DFT results

Within r2SCAN+rVV10, VPb2I6 (space group C2/m) (remark: doubtful; without LO-TO splitting) is found to have a maximum zone-center phonon frequency (no LO-TO splitting) of 187 1/cm.